Simulation summary

Q: What does LDA give for Li2FeNi3O8 [R-3m] (+2.25% biaxial strain in the (0001) plane, other dimensions held)?
A: The total magnetic moment per atom is 0.01 μ_B/atom.

Task: estimate the GGA-PBE result for Pt₃NiGeSi₃ [Pm] (under biaxial strain of -0.8% in the (001) plane).
Answer: electronic density of states near the Fermi level (within about 0.2 eV) 0.304 states/eV per atom, E_strained − E_unstrained 1.512 meV atom⁻¹ and average in-plane normal stress (+ tensile, − compressive) -1.894 GPa

Experimentally, AlP (F-43m) has a smallest direct gap of 3.6 eV (298 K).
Q: What does GW (G₀W₀@PBE) give for zinc-blende AlP [F-43m]?
A: The calculated Eg (direct) is 4.215 eV.

Q: What does LDA give for GeBiSbS₄ [R3m]?
A: The frequency of the lowest Γ-point optical mode (negative values denote imaginary frequencies) is 48.19 cm-1.

Task: estimate the rev-vdW-DF2 result for SnZnSSe [P-6m2] (at 4 GPa).
Answer: volume strain εV -14.63 %

Task: estimate the GGA-PBE result for MgIrP₂ [R3m] (under 1 GPa).
Answer: electronic density of states near the Fermi level (within about 0.2 eV) 0.489 states/eV per atom and average band velocity magnitude at EF 5.105 10⁵ m/s

Q: What does GGA-PBE give for Ti3Al5 [Pmmm] (+1.5% biaxial strain in the (001) plane)?
A: The mean atomic volume is 16.4 Å³ per atom.

Task: estimate the GGA-PBEsol result for nickel orthotitanate [Fd3̄m] (under 10 GPa).
Answer: total magnetic moment per atom 0.57 μ_B/atom

Q: What does GGA-PBE give for LiAlSn₂O₆ [P4/mmm]?
A: The calculated band gap Eg is 0.00 eV.

Task: estimate the GGA-PBEsol result for Sc₅In₂N₇ [Immm] (uniaxially strained by -0.8% along [100]).
Answer: mean atomic volume 11.5 Å³ per atom

Task: estimate the PBE+D3(BJ) result for Zn₂Cl₃Br [P3m1].
Answer: calculated Eg (direct) 3.219 eV

Q: What does GGA-PBEsol give for ZnCdSSe [Pm] (+1% uniaxial strain along [010])?
A: The mh* (harmonic average over directions) is 0.239 m0.

Task: estimate the GGA-PBE result for SrMn₂Si₂ [P4mm].
Answer: electronic density of states near the Fermi level (within about 0.2 eV) 0.574 states/eV per atom, electron spin polarization in an energy window around EF -51.82 % and maximum site-projected spin moment 2.279 μB

Q: What does LDA give for a 2D slab of SnGeS₂ (fixed SnGeSe₂ cell)?
A: The E_vac − E_VBM is 5.48 eV.

Q: What does TPSS give for Na₂NiO₂ [Immm]?
A: The calculated band gap Eg is 0.78 eV.

Task: estimate the r²SCAN+D3(BJ) result for niobium oxytribromide [C2/m] (remark: without LO-TO splitting).
Answer: ω_max(Γ) 790 cm-1

Task: estimate the GGA-PBEsol result for RuCoNiSi₆ [Imm2].
Answer: electronic density of states near the Fermi level (within about 0.2 eV) 0.346 states/eV per atom

Q: What does LDA give for MnFeSb [P4/nmm]?
A: The calculated band gap Eg is 0.00 eV.

Task: estimate the optB88-vdW result for dhcp Al [P63/mmc] (at 3 GPa).
Answer: electronic density of states near the Fermi level (within about 0.2 eV) 0.399 states/eV per atom and average band velocity magnitude at EF 13.11 10⁵ m/s

Q: What does HSE06 give for LaAgOTe [P3m1]?
A: The calculated band gap Eg is 0.41 eV.

Q: What does PET-OMat-S (machine-learned potential) give for ZrTiS4 [P-4m2] (at 4 GPa)?
A: The mean atomic volume is 18.8 Å³ per atom.

Task: estimate the GGA-PBE result for AuInO₃ [C2/c].
Answer: calculated band gap Eg 1.12 eV

Q: What does GGA-PBEsol give for Au₃Ni₃Sn₂ [P6̄m2]?
A: The heat of formation is -0.02 eV per atom.

Q: What does MACE-MPA-0 (machine-learned potential) give for CaCo₂ZrO₆ [R32]?
A: The mean atomic volume is 10.5 Å³ per atom.